First-principles data

Calculations on triclinic GaAgClBr3 (P1) with HSE yield a computed band gap of 4.20 eV.

With r²SCAN, we obtain for rhombohedral Al2Mo5C2N (R-3m) (at the lattice parameters of Ti5Al2C2N) a computed band gap of 0.00 eV.